{"compound": "amorphous InGaZnO4", "system": "Ga atom (neighbours O at 1.86, 1.86, 1.89 and 2.19 Å; H at 1.74 Å; nearest metal Zn at 3.03 Å; 1.74 Å from the defect) at an O vacancy holding one H (charge 0; as H on metal; the missing O was bonded to 2 In and 1 Zn; nearest metals In at 2.0 Å, In at 2.0 Å, Zn at 2.2 Å, Ga at 2.9 Å and Ga at 3.0 Å)", "method": "HSE06 on r²SCAN geometries", "remark": "not checked against measurements; a learned potential made the glass; it may ionize in a larger cell; this method's Ga and In couplings were 30 to 70% too small in two measured radicals; the isotropic part lacks core polarization; this form is never the stable one in HSE06", "Fermi contact term of the ⁶⁹Ga nucleus [MHz]": 67.1, "⁶⁹Ga principal hyperfine coupling (smallest in magnitude) [MHz]": 59.4, "⁶⁹Ga hyperfine coupling Ayy (intermediate-magnitude principal value) [MHz]": 59.9, "largest-magnitude principal value of the ⁶⁹Ga hyperfine tensor [MHz]": 82.1}
{"compound": "a-InGaZnO (In:Ga:Zn = 2:3:1)", "system": "Ga atom (neighbours O at 1.86, 1.89, 1.93 and 2.17 Å; H at 1.65 Å; nearest metal Ga at 3.16 Å; 1.65 Å from the defect) at an O vacancy holding one H (charge 0; as H on metal; the missing O was bonded to 2 In and 2 Ga; nearest metals Ga at 2.0 Å, Ga at 2.0 Å, In at 2.5 Å, In at 2.5 Å and In at 3.5 Å)", "method": "LAK on r²SCAN geometries", "remark": "not checked against measurements; a learned potential made the glass; the isotropic part lacks core polarization; this form is never the stable one in HSE06", "Fermi contact term of the ⁶⁹Ga nucleus [MHz]": 290, "⁶⁹Ga principal hyperfine coupling (smallest in magnitude) [MHz]": 276, "⁶⁹Ga hyperfine coupling Ayy (intermediate-magnitude principal value) [MHz]": 277, "largest-magnitude principal value of the ⁶⁹Ga hyperfine tensor [MHz]": 318}
{"compound": "a-InGaZnO (In:Ga:Zn = 1:4:1)", "system": "Ga atom (neighbours O at 1.84, 1.86, 1.87 and 1.89 Å; nearest metal Ga at 2.84 Å; 6.2 Å from the defect) at an O vacancy holding one H (charge 0; as H on metal; the missing O was bonded to 1 In, 1 Ga and 1 Zn; nearest metals Zn at 2.3 Å, Ga at 2.4 Å, In at 2.6 Å, Ga at 2.9 Å and Zn at 3.1 Å)", "method": "HSE06 on r²SCAN geometries", "remark": "not checked against measurements; a learned potential made the glass; this method's Ga and In couplings were 30 to 70% too small in two measured radicals; the isotropic part lacks core polarization; this form is never the stable one in HSE06", "Fermi contact term of the ⁶⁹Ga nucleus [MHz]": 54.5, "⁶⁹Ga principal hyperfine coupling (smallest in magnitude) [MHz]": 52.3, "⁶⁹Ga hyperfine coupling Ayy (intermediate-magnitude principal value) [MHz]": 52.8, "largest-magnitude principal value of the ⁶⁹Ga hyperfine tensor [MHz]": 58.3}
{"compound": "amorphous oxide of Ga and Zn in the atomic ratio 5:1", "system": "Ga atom (neighbours O at 1.87, 1.94, 1.98 and 2.08 Å; H at 1.65 Å; nearest metal Ga at 2.98 Å; 1.65 Å from the defect) at an O vacancy holding one H (charge 0; as H on metal; the missing O was bonded to 3 Ga; nearest metals Ga at 1.8 Å, Ga at 1.9 Å, Ga at 2.5 Å, Ga at 3.0 Å and Zn at 3.0 Å)", "method": "HSE06 on r²SCAN geometries", "remark": "not checked against measurements; a learned potential made the glass; this method's Ga and In couplings were 30 to 70% too small in two measured radicals; the isotropic part lacks core polarization; this form is never the stable one in HSE06", "Fermi contact term of the ⁶⁹Ga nucleus [MHz]": 426, "⁶⁹Ga principal hyperfine coupling (smallest in magnitude) [MHz]": 411, "⁶⁹Ga hyperfine coupling Ayy (intermediate-magnitude principal value) [MHz]": 412, "largest-magnitude principal value of the ⁶⁹Ga hyperfine tensor [MHz]": 456}